gas-phase reaction Ta(OMe)5 → TaH(OMe)4 + HCHO; r²SCAN-D4//PBE0-D3(BJ) (remark: not checked against measurements; the saddle lies below the separated products); one-step activation enthalpy at 298 K: 204.8 kJ mol⁻¹
gas-phase oxidative addition IrCp(CO) + H2 → IrH2Cp(CO); PW6B95-D3(BJ)//ωB97X-D3(BJ) (remark: the same calculation in ωB97M-V missed its lab check on activation energies; strong spin-orbit coupling is left out); activation enthalpy at 298 K relative to the separated reactants on the triplet surface: 52.5 kJ mol⁻¹
gas-phase reaction In(NiPr2)3 → In(NHiPr)(NiPr2)2 + propene; ωB97M(2)//PBE0-D3(BJ) (remark: not checked against measurements); one-step activation enthalpy at 298 K: 245.9 kJ mol⁻¹
the gas-phase reaction LaCp3 + H2O → LaCp2(OH) + CpH; CCSD(T)//PBE0-D3(BJ) (remark: not checked against measurements; the saddle lies below the separated products; the barrier from the reactants' complex may be much higher); one-step enthalpic barrier at 298 K, measured from the isolated reactants: 36.7 kJ mol⁻¹
gas-phase reaction MoCl5 + HOSiH2OSiH2OH → Mo(OSiH2OSiH2OH)Cl4 + HCl, path: proton relay through the neighboring OH; second reactant: a molecular model of a pair of neighbouring silanols; surface modeled: silica; PBE0-D3(BJ)//ωB97X-D3(BJ) (remark: not checked against measurements; the direct proton transfer may be lower); Δ‡H at 298 K (doublet PES, referenced to separated reactants): -22.2 kJ mol⁻¹
gas-phase abstraction Cu(iPr-amd) + H → Cu(CH3CH(CH2)NC(CH3)NCH(CH3)CH3) + H2, iPr-amd: N,N'-diisopropylacetamidinate; PBE0-D3(BJ)//ωB97X-D3(BJ) (remark: the same calculation in ωB97M-V missed its lab check on activation energies); Δ‡H at 298 K (doublet PES, referenced to separated reactants): -5.9 kJ mol⁻¹
gas-phase reaction GeH3(vinyl) → GeH4 + C2H2; ωB97M(2)//PBE0-D3(BJ) (remark: not checked against measurements); one-step activation enthalpy at 298 K: 388.8 kJ mol⁻¹
gas-phase silylation reaction BCl3 + SiH2Cl2 → BCl2SiHCl2 + HCl; r²SCAN-D4//ωB97X-D3(BJ) (remark: not checked against measurements); activation enthalpy at 298 K relative to the separated reactants on the singlet surface: 162.2 kJ mol⁻¹
gas-phase reaction InH2(OH) → InH + H2O; ωB97M-V//PBE0-D3(BJ) (remark: not checked against measurements); one-step activation enthalpy at 298 K: 193.9 kJ mol⁻¹; ΔG^‡ for one step at 298 K, 1 bar: 192 kJ mol⁻¹; ΔG^‡ for one step at 500 K, 1 bar: 190 kJ mol⁻¹; ΔG^‡ for one step at 700 K, 1 bar: 189 kJ mol⁻¹
gas-phase reaction SiHCl3 + H2O → SiHCl2(OH) + HCl; ωB97M-V//PBE0-D3(BJ) (remark: not checked against measurements; the barrier from the reactants' complex may be much higher); one-step enthalpic barrier at 298 K, measured from the isolated reactants: 69.9 kJ mol⁻¹; Gibbs free energy of activation at 298 K and 1 bar (one step, relative to separated reactants): 113 kJ mol⁻¹; Gibbs free energy of activation at 500 K and 1 bar (one step, relative to separated reactants): 143 kJ mol⁻¹; Gibbs free energy of activation at 700 K and 1 bar (one step, relative to separated reactants): 173 kJ mol⁻¹
gas-phase reaction Hf(nBu)(NMe2)3 → HfH(NMe2)3 + C4H8, C4H8: 1-butene; ωB97M(2)//PBE0-D3(BJ) (remark: not checked against measurements); one-step activation enthalpy at 298 K: 131.1 kJ mol⁻¹
the gas-phase reaction InH2(tBu) → InH3 + Me2C=CH2; PBE0-D3(BJ) (remark: not checked against measurements); one-step activation enthalpy at 298 K: 143.1 kJ mol⁻¹; Δ‡S (one step, 298 K, 1 bar): -18 J/(mol K)
gas-phase reaction CoCp(CO)2 + NH3 → Co(NH2)(CO)2 + CpH; r²SCAN-D4//ωB97M-V (remark: not checked against measurements; the saddle lies below the separated products; the products need a change of spin; the barrier from the reactants' complex may be much higher); one-step enthalpic barrier at 298 K, measured from the isolated reactants: 171.6 kJ mol⁻¹
gas-phase reaction AsF3 + H2O → AsF2(OH) + HF; PBE0-D3(BJ) (remark: not checked against measurements; the barrier from the reactants' complex may be much higher); one-step enthalpic barrier at 298 K, measured from the isolated reactants: 66.1 kJ mol⁻¹; ΔS^‡ of the elementary step at 298 K and 1 bar, vs. separated reactants: -144 J/(mol K)
gas-phase reaction SiPh(OMe)3 + H2O → SiPh(OH)(OMe)2 + MeOH; ωB97M-V//PBE0-D3(BJ) (remark: not checked against measurements; the barrier from the reactants' complex may be much higher); one-step enthalpic barrier at 298 K, measured from the isolated reactants: 91.2 kJ mol⁻¹; Gibbs free energy of activation at 298 K and 1 bar (one step, relative to separated reactants): 144 kJ mol⁻¹; Gibbs free energy of activation at 500 K and 1 bar (one step, relative to separated reactants): 179 kJ mol⁻¹; Gibbs free energy of activation at 700 K and 1 bar (one step, relative to separated reactants): 214 kJ mol⁻¹
gas-phase reaction MoCl5 + SiF(OH)(OSiH3)2 → Mo(OSiF(OSiH3)2)Cl4 + HCl, second reactant: a molecular model of a silanol beside a fluoride; surface modeled: silica; PW6B95-D3(BJ)//ωB97X-D3(BJ) (remark: not checked against measurements); Δ‡H at 298 K (doublet PES, referenced to separated reactants): -3.9 kJ mol⁻¹